{"compound": "Sr6Ca2N4Se", "space_group": "R3m, #160", "method": "OFR2", "remark": "doubtful: it includes the strain energy of another functional's geometry", "ΔHf [eV/atom]": -0.89}
{"compound": "TiNbCo10", "space_group": "C2/m, #12", "method": "SevenNet-0 (machine-learned potential)", "ΔHf [eV/atom]": -0.13}